Computed values

formula	space group	functional	N(E) within ~0.2 eV of E<sub>F</sub> [states/eV per atom]
hexagonal TaSiC<sub>2</sub>	#186	PBE	0.349